Formula, Space group, System, Functional, Remark, Result
amorphous Al2O3 with 7.2 OH groups/nm², -, "Al atom (bonded to 3 C, and to O of the surface) of intact adsorbed AlEt3, adsorbed at an areal density of 0.90/nm²", r2SCAN on r2SCAN+rVV10 geometries, "one small patch, and a learned potential made the glass; the surface is metastable, as it has a lower form", "Bader charge of Al (ground state) 2.31 e; Bader charge of Al (with the core hole, counting its charge) 2.38 e; adsorbate's gain of Bader electrons with the core hole (which overstates the charge transfer) 0.14"
α-cristobalite SiO2(101) surface with 4.9 single silanol groups per nm², -, "Al atom (in C9H23Al2O2; bonded to 2 O and 2 C) of the adsorbed product of the step O-SiMe3* + [AlMe2(OiPr)]2 → O-Al2Me3(OiPr)2* + SiMe4 (earlier: SiMe3(NMe2) binds at O-H and loses NMe2 as HNMe2), adsorbed at an areal density of 0.61/nm²", r2SCAN on r2SCAN+rVV10 geometries, the product may have lower forms, "Bader charge of Al (ground state) 2.36 e; Bader charge of Al (with the core hole, counting its charge) 2.56 e; adsorbate's gain of Bader electrons with the core hole (which overstates the charge transfer) 0.06"
Al on W's site in amorphous W4N, -, mean over sites, DFT (r2SCAN), a learned potential made the glass, Bader charge of Al 1.75 e; Bader volume of Al 6.7 Å³; magnetic moment of Al 0.0 μB; distance from Al to its nearest atom 2.30 Å
bare NiAl(110), -, "surface Al atom (bonded to 6 Ni and 4 Al, and to O of the adsorbate; level with the adsorbate-free surface's top heavy atom; one of 2 alike) beside intact adsorbed OH, coverage 1.08 per nm²", r2SCAN on r2SCAN+rVV10 geometries, -, "Bader charge of Al (ground state) 1.75 e; Bader charge of Al (with the core hole, counting its charge) 0.40 e"
"Al adatom on monolayer 1H-MoS2 (free-standing, one S vacancy in the upper face) under 2% biaxial tension", -, "adatom arriving from the upper side, at its relaxed position", r2SCAN+rVV10, -, Bader charge of Al 0.74 e; Hirshfeld moment of Al 0.85 μB; net spin moment 3 μB; shortest Al-Mo distance 2.77 Å
wurtzite AlN, P63mc, "Ga on Al's site next to O on N's site, charge -1, atom: Al with 1 O at 1.76 Å and 3 N at 1.87 to 1.89 Å, 1.8 Å from the defect", DFT (r2SCAN), -, Bader charge of Al (ground state) 2.42 e; change in the Bader charge of Al (from the perfect crystal) 0.01 e
additional aluminum atom in the amorphous GeO2 matrix, -, "net charge +1, mean of the cells", DFT (r2SCAN), a learned potential made the glass, Bader charge of Al (at the start of migration) 2.59 e; net spin moment (at the start of migration) 0 μB; distance from Al to its nearest atom (at the start of migration) 1.69 Å; strain energy of the glass (at the start of migration) 7.60 eV
an extra Al atom in amorphous Na2Si2O5, -, "charge +3, mean over cells' lowest sites", DFT (r2SCAN), a learned potential made the glass, Bader charge of Al 2.59 e; net spin moment 0 μB
an extra Al atom in amorphous HfSiO4, -, "charge +1, mean over cells", DFT (r2SCAN), a learned potential made the glass, Bader charge of Al (at the start of migration) 2.58 e; net spin moment (at the start of migration) 0 μB; distance from Al to its nearest atom (at the start of migration) 1.76 Å; strain energy of the glass (at the start of migration) 9.90 eV
amorphous HfO2 film with Ti3AlC(001) top and bottom electrodes, -, Al atom (bonded to 8 Ti at 2.75 to 3.11 Å and 2 Hf at 3.01 to 3.22 Å; in the electrode's outer plane) in a stack, DFT (r2SCAN), one small model of the interface; the stack's own moments are left out, Bader charge of Al (ground state) -1.27 e
additional aluminum atom in the amorphous Ni55W45 matrix, -, "optimized from starting points in the largest free-volume pockets, avg. over sites", DFT (r2SCAN), a learned potential made the glass, Bader charge of Al (at the easiest hop's saddle) 1.93 e; Bader volume of Al (at the easiest hop's saddle) 5.7 Å³; magnetic moment of Al (at the easiest hop's saddle) 0.0 μB; distance from Al to its nearest atom (at the easiest hop's saddle) 2.22 Å
Co (cobalt), #194, "brittle cleavage along a (0001) sheet of Al solutes occupying Co lattice sites, Γ_Al = 4.78 nm⁻² (1 per 4 primitive 2D cells), cell charge q = 0, cleavage between atomic planes spaced by 1.98 Å, pre-cleavage state with Al in the host", DFT (PBEsol), -, Bader charge of Al 1.94 e; shortest Al-Co distance 2.457 Å; magnetic moment of Al 0.06 μB; expansion normal to the sheet 0.08 Å